crystal; space group; system; functional; remark; result; experiment
fluorite-type CoSi2; Fm-3m; (111) surface, 9.2 Å film; r2SCAN; -; work function 5.32 eV; CoSi2 (Fm-3m): work function = 4.55 eV (polycrystal)
NiPd; -; film, in (110) orientation,, ~8 Å thick ({100} of the parent cubic lattice); optB88-vdW; -; work function 5.29 eV; -
CuPt-ordered GaInSb2; R3m; (11-20) slab, t_film = 8.9 Å; PBE+D4; -; ionization potential 4.50 eV; -
CuFeNi; P3m1; -; r2SCAN; -; "density of states within about 0.2 eV of the Fermi level 0.621 states/eV per atom; mean Fermi velocity 4.378 10⁵ m/s; spin polarisation near the Fermi level -53.40 %; largest spin moment on one atom 2.822 μB"; -
SSn2Te; R-3m; (11-20) slab, t_film = 8.5 Å; optB88-vdW; -; ionization potential 4.62 eV; -
AuHO2; Pmn21; sheet, 2 layers; rVV10; -; theoretical band gap 1.33 eV; -
Bi3SbTe6; Pm; sheet, 1 layer; HSE06@PBE; -; electron affinity 4.10 eV; -
In2SeS; Pmn21; (100) surface, 6.1 Å film; PBE0@PBE; doubtful: the step to a band edge, which was taken from another method's bands, may not hold here; theoretical band gap 2.21 eV; -
O4SiTi; P2; -; SevenNet-0+D3(BJ) (machine-learned potential); -; volume 15.8 Å³ per atom; -
H3LuO3; P63; Ca(Lu) defect, 1 of 4 replaced; r2SCAN; -; "net spin moment of the cell 0.955 μB; largest spin moment on one atom 0.074 μB"; -
Br3Sb; C2/m; 2D sheet, number of layers: 4; HSE06; -; theoretical smallest direct gap 2.935 eV; -
Hg3Li; P63/mmc; B(i) (q = 0) defect, +1.2% biaxial (0001) strain, 24-atom supercell, Hg-rich conditions; PBEsol; doubtful; formation energy 2.64 eV; -
HfO4Ti; P-421m; Ti(Hf) (q = 0) defect, 24-atom host supercell; PBEsol; -; "mean outward shift of the defect site's first shell of neighbours -0.082 Å; largest shift of a host atom 0.110 Å"; -
SSe7SiSn3; P1; -; PBE; -; energy of mixing from Sn4SSe7 and Si4SSe7 in the C2 structure -0.368 meV/atom; -
CdZn5Te6; P1; neutral Te vacancy (site 3 of 6), 24-atom cell; r2SCAN; -; "mean outward shift of the defect site's first shell of neighbours -0.024 Å; largest shift of a host atom 1.333 Å"; -
chalcopyrite As2GeZn; I-42d; -; PBE; doubtful: it includes the strain energy of another functional's geometry; formation energy -0.12 eV per atom; formation enthalpy = -73.2 kJ/mol
ClRe3S4; P-1; -; PBE; doubtful: it includes the strain energy of another functional's geometry; formation energy -0.66 eV per atom; -
GaIrLi2; F-43m; (110) slab, t_film = 8.4 Å; PBEsol; -; surface energy 1.23 J/m²; -
AlIrRuTi; Cmm2; Ir(Ti) (q = 0) defect, 32-atom supercell at +3.6% equibiaxial strain parallel to (110), pure elements as reservoirs; PBE; doubtful: it includes the strain energy of another functional's geometry; formation energy 2.21 eV; -
CIn2S; P3m1; (11-20) slab, t_film = 7.6 Å; HSE06; -; theoretical smallest direct gap 1.235 eV; -
Pb2SeTe; R-3m; -; PBEsol; -; volume 30.6 Å³ per atom; -
BrSbSe; Pnma; V(Sb) (q = 0) defect, 24-atom host supercell; PBE+D3; -; "theoretical widest gap near the Fermi level 0.457 eV; theoretical gap between filled and empty levels 0.000 eV"; undoped BrSbSe (Pnma): band gap = 1.92 eV (single crystal, photoconductivity spectrum)
brucite H2MgO2; P-3m1; -; LDA; doubtful; hole mass (harmonic mean over directions) 1.284 m_e; -
t-O2Zr; -; -; revPBE; -; theoretical smallest direct gap 4.183 eV; O2Zr (tetragonal, P42/nmc): smallest direct gap = 5.87 eV (film, nanostructure, 5 nm layers in Al2O3 nanolaminate, Al2O3 absorption subtracted, optical transmission and reflection)
SSe3Zr2; -; 2D sheet; PBE; -; mean electron effective mass 0.37 electron masses; -
RuCuAl2; P4/mmm; -; PBE; -; "density of states within about 0.2 eV of the Fermi level 0.310 states/eV per atom; mean Fermi velocity 6.467 10⁵ m/s"; -
GeSiTi; C2/c; -; PET-MAD-S 1.6 (machine-learned potential); -; volume 14.8 Å³ per atom; -
MgZnO2; P4/mmm; -; PBE; -; "transverse speed of sound in a polycrystal 4.160 km/s; elastic Debye temperature 641.3 K"; -
wurtzite GaN; -; V(Ga) (q = 0) defect, 36-atom host supercell; PBE; -; "net spin moment of the cell 3.001 μB; largest spin moment on one atom 0.450 μB"; -
NiS; R-3m; Bi(Ni) defect, 1 of 14 replaced; PET-OMat-S (machine-learned potential); -; substitution energy 0.49 eV; -
CaH4Sr; Pmn21; (100) slab, t_film = 7.5 Å; PBE; -; surface energy 0.54 J/m²; -
Se2Te2TiW; P-6m2; P(Se) defect, x_P = 12.5%; optB88-vdW; -; density of states within about 0.4 eV of the Fermi level 0.534 states/eV per atom; -